Computed values

With HSE06 on r²SCAN geometries, we obtain for an O atom (bonded to 1 In, 1 Ga and 1 Zn; 2.47 Å from the defect) at an O vacancy holding one H (charge -1; as H on metal; the missing O was bonded to 1 In, 1 Ga and 2 Zn; nearest metals Ga at 1.7 Å, Zn at 1.9 Å, In at 2.4 Å, Zn at 2.5 Å and Ga at 3.5 Å) in melt-quenched amorphous InGaZnO$_4$ (quench rate 3 K/ps) (remark: such values missed their lab check; a learned potential made the glass; it may ionize in a larger cell; metals trap two of the electrons, and in HSE06 such forms are almost never as stable as charge +1) a C_Q (e²qQ/h) of ¹⁷O of 5.82 MHz.